A (201)-oriented surface of Mg4TeSe2S in #115 was studied in r2SCAN+rVV10, where its surface energy equals 0.70 J/m².
A (100)-oriented surface of Hg2Cd2ZnTe5 in #119 was studied in r2SCAN+rVV10, where its surface energy equals 0.33 J/m².
A (110)-oriented surface of half-Heusler ScPtBi was studied in r2SCAN meta-GGA, where its surface energy equals 1.13 J/m².
A (001)-oriented surface of Ti4AgIn in #65 was studied in r2SCAN meta-GGA, where its surface energy equals 1.90 J/m².
Within r2SCAN meta-GGA, a (102)-oriented surface of ScNbP in #62 is found to have a surface energy of 1.97 J/m².
Within r2SCAN meta-GGA, a (10-12)-oriented surface of Mo2GaC MAX phase is found to have a surface energy of 2.03 J/m².
Within r2SCAN meta-GGA, a (110)-oriented surface of HfTaRe in #74 is found to have a surface energy of 3.19 J/m².
Within r2SCAN meta-GGA, a (110)-oriented surface of CeAg2Si2 in #139 is found to have a surface energy of 1.35 J/m².
Within r2SCAN meta-GGA, a (100)-oriented surface of KH in #225 is found to have a surface energy of 0.16 J/m².
A (101)-oriented surface of La2NiSb in #62 was studied in r2SCAN meta-GGA, where its surface energy equals 0.82 J/m².
A (100)-oriented surface of Al2Se2S in #44 was studied in r2SCAN meta-GGA, where its surface energy equals 0.49 J/m².
Within r2SCAN meta-GGA, the (010) surface of BaRh2Si9 in C2/c is found to have a surface energy of 1.09 J/m².
Within r2SCAN meta-GGA, a (101)-oriented surface of Dy6Ni2Ga in #71 (spin-restricted) is found to have a surface energy of 1.15 J/m².
Within r2SCAN+rVV10, the (311) surface of Li2HgBi in F-43m (remark: perhaps lowered by a distortion) is found to have a surface energy of 0.06 J/m².
Within r2SCAN meta-GGA, a (211)-oriented surface of ScAgSn2 in #123 is found to have a surface energy of 0.70 J/m².
A (112)-oriented surface of HfNbAs in #62 was studied in r2SCAN meta-GGA, where its surface energy equals 1.88 J/m².